- C3H9ClSi [#11], +1% (100) biaxial strain: optB88-vdW computed lowest direct bandgap 5.880 eV
- ordered Sr0.5Ca0.5AuGa [#164], -3% [0001] uniaxial strain, lateral dimensions fixed: rSCAN (remark: doubtful: the k-mesh, or the interpolation on it, may be too coarse) average DOS within approximately ±0.2 eV of the Fermi level 0.522 states/eV per atom